With DFT (r2SCAN), we obtain for a sodium-on-carbon substitution in 4H-SiC (P63mc) (4H, C(h) site, q = +3, Na off-site in an interstitial-vacancy-like geometry) a d(Na–C) for the 3rd–4th closest C atoms among the neighbours of Na and of its original site of 2.46 Å, a longitudinal spring constant between sodium and its 3rd through 4th nearest carbon atoms among the neighbors of its relaxed and initial positions of 1.3 eV/Å², a Na–Si distance (4th nearest Si among the neighbors of Na and of its original site) of 3.11 Å and a longitudinal spring constant between sodium and its 4th nearest silicon atom among the neighbors of its relaxed and initial positions of 0.8 eV/Å².